Task: estimate the hybrid DFT (HSE06) result for Rb₂AgTaS₄ [Fddd, orthorhombic].
Answer: calculated smallest direct gap 3.50 eV, calculated fundamental gap including spin–orbit effects 3.48 eV and calculated min. direct gap (incl. SOC) 3.48 eV

Q: What does hybrid DFT (HSE06) give for Rb₂LiCuCl₄ [Fddd, orthorhombic]?
A: The calculated smallest direct gap is 4.27 eV and the calculated fundamental gap including spin–orbit effects is 4.25 eV.

Q: What does hybrid DFT (HSE06) give for Tl₂CeCu₂S₄ [C2/m, monoclinic]?
A: The calculated smallest direct gap is 1.61 eV, the calculated fundamental gap including spin–orbit effects is 1.22 eV and the calculated min. direct gap (incl. SOC) is 1.50 eV.

Q: What does hybrid DFT (HSE06) give for Li₂SrThCl₈ [P2/m, monoclinic]?
A: The calculated smallest direct gap is 5.53 eV, the calculated fundamental gap including spin–orbit effects is 5.52 eV and the calculated min. direct gap (incl. SOC) is 5.52 eV.

Q: What does hybrid DFT (HSE06) give for RbLiMg(BH₄)₄ [Aea2, orthorhombic]?
A: The calculated smallest direct gap is 7.85 eV and the calculated fundamental gap including spin–orbit effects is 7.77 eV.

Q: What does hybrid DFT (HSE06) give for Ca₂Mg₂As₃ [C2/m, monoclinic]?
A: The calculated smallest direct gap is 1.16 eV and the calculated fundamental gap including spin–orbit effects is 1.03 eV.

Task: estimate the hybrid DFT (HSE06) result for BaSn2Sb2 [R-3m].
Answer: calculated smallest direct gap 0.09 eV and calculated fundamental gap including spin–orbit effects 0.00 eV

Q: What does hybrid DFT (HSE06) give for Sr₆CaZr(BO₃)₆ [R3̄, rhombohedral]?
A: The calculated smallest direct gap is 6.12 eV and the calculated fundamental gap including spin–orbit effects is 6.07 eV.

Task: estimate the r2SCAN+U result for HgPuRuO₆ [C2/c, monoclinic].
Answer: calculated smallest direct gap 0.84 eV and calculated fundamental gap including spin–orbit effects 0.78 eV

Q: What does hybrid DFT (HSE06) give for YTiF₆ [Immm, orthorhombic]?
A: The calculated smallest direct gap is 3.12 eV.

Task: estimate the hybrid DFT (HSE06) result for SrMn2Sb2 [P-3m1].
Answer: calculated smallest direct gap 2.02 eV and calculated fundamental gap including spin–orbit effects 0.74 eV

Task: estimate the hybrid DFT (HSE06) result for CsGaSbH [P3m1, trigonal].
Answer: calculated smallest direct gap 1.35 eV, calculated fundamental gap including spin–orbit effects 1.14 eV and calculated min. direct gap (incl. SOC) 1.14 eV

Q: What does hybrid DFT (HSE06) give for RbLiMgS2 [I-4m2]?
A: The calculated smallest direct gap is 4.41 eV and the calculated fundamental gap including spin–orbit effects is 4.22 eV.

Q: What does r2SCAN+rVV10 give for C17H18O4 [Cc]?
A: The calculated smallest direct gap is 2.68 eV.

Task: estimate the hybrid DFT (HSE06) result for sodium thioantimonite (Na₃SbS₃) [P2₁3, cubic].
Answer: calculated smallest direct gap 3.33 eV, calculated fundamental gap including spin–orbit effects 3.17 eV and calculated min. direct gap (incl. SOC) 3.26 eV

Q: What does r2SCAN+rVV10 give for C₁₃H₁₆O₄ [P1̄, triclinic]?
A: The calculated smallest direct gap is 2.93 eV.

Q: What does hybrid DFT (HSE06) give for Er₂B₂O₅Cl₂ [Pbam, orthorhombic] (remark: 4f levels left out)?
A: The calculated smallest direct gap is 6.62 eV.

Task: estimate the hybrid DFT (HSE06) result for Sr₂SI₂ [R3̄m, rhombohedral].
Answer: calculated smallest direct gap 4.39 eV, calculated fundamental gap including spin–orbit effects 3.62 eV and calculated min. direct gap (incl. SOC) 4.10 eV

Q: What does hybrid DFT (HSE06) give for praseodymium borate (PrBO₃) [Pnma, orthorhombic] (remark: 4f levels left out)?
A: The calculated smallest direct gap is 6.34 eV.

Q: What does hybrid DFT (HSE06) give for TlHg3Sb2Br3 [Pbcm]?
A: The calculated smallest direct gap is 1.68 eV, the calculated fundamental gap including spin–orbit effects is 1.59 eV and the calculated min. direct gap (incl. SOC) is 1.72 eV.

Task: estimate the hybrid DFT (HSE06) result for PbZrO4 [I41/a].
Answer: calculated smallest direct gap 2.97 eV, calculated fundamental gap including spin–orbit effects 3.00 eV and calculated min. direct gap (incl. SOC) 3.00 eV

Q: What does GW (G₀W₀@r2SCAN) give for BiMgO(AsO₄) [P1̄, triclinic]?
A: The calculated smallest direct gap is 5.89 eV, the quasiparticle weight at the valence band maximum is 0.79, the quasiparticle renormalization factor Z at the CBM is 0.83, the calculated fundamental gap including spin–orbit effects is 5.44 eV and the calculated min. direct gap (incl. SOC) is 5.60 eV.

Q: What does hybrid DFT (HSE06) give for Na₄GeS₄ [P4̄2₁c, tetragonal]?
A: The calculated smallest direct gap is 3.55 eV and the calculated fundamental gap including spin–orbit effects is 3.55 eV.

Q: What does hybrid DFT (HSE06) give for LiAl(SO4)2 [C2/m]?
A: The calculated smallest direct gap is 8.19 eV and the calculated fundamental gap including spin–orbit effects is 7.92 eV.

Task: estimate the hybrid DFT (HSE06) result for BaSrBiSbO₆ [R3, rhombohedral].
Answer: calculated smallest direct gap 3.99 eV, calculated fundamental gap including spin–orbit effects 2.81 eV and calculated min. direct gap (incl. SOC) 3.70 eV

Task: estimate the hybrid DFT (HSE06) result for Ag₂CdSiTe₃Se [Cm, monoclinic].
Answer: calculated smallest direct gap 1.14 eV, calculated fundamental gap including spin–orbit effects 0.99 eV and calculated min. direct gap (incl. SOC) 0.99 eV

Task: estimate the DFT (r2SCAN) result for K₂BaPa₂O₇ [I4/mmm, tetragonal].
Answer: calculated smallest direct gap 3.52 eV and calculated fundamental gap including spin–orbit effects 3.03 eV

Q: What does hybrid DFT (HSE06) give for RbBeInF₆ [P2₁/m, monoclinic]?
A: The calculated smallest direct gap is 7.38 eV and the calculated fundamental gap including spin–orbit effects is 7.34 eV.

Task: estimate the hybrid DFT (HSE06) result for CuZn₂F₈ [P1̄, triclinic].
Answer: calculated smallest direct gap 1.58 eV

Q: What does hybrid DFT (HSE06) give for Si(NH₂)₂F₂ [C2/m, monoclinic]?
A: The calculated smallest direct gap is 7.54 eV and the calculated fundamental gap including spin–orbit effects is 7.50 eV.

Task: estimate the hybrid DFT (HSE06) result for KLiBe₂Cl₆ [R3̄, rhombohedral].
Answer: calculated smallest direct gap 7.30 eV and calculated fundamental gap including spin–orbit effects 7.26 eV

Q: What does hybrid DFT (HSE06) give for Tl₂CdGeBr₆ [R3, rhombohedral]?
A: The calculated smallest direct gap is 3.00 eV, the calculated fundamental gap including spin–orbit effects is 2.36 eV and the calculated min. direct gap (incl. SOC) is 2.96 eV.